Simulation summary

Formula	Method	Remark	Enthalpy change from reactants to products at 298 K [kJ mol⁻¹]
gas-phase ligand exchange Si(CH3)3(N(CH3)2) + Si2H6 → SiH(CH3)3 + CH3N(CH3)SiH2SiH3	PW6B95-D3(BJ)//ωB97X-D3(BJ)	not checked against measurements	13.9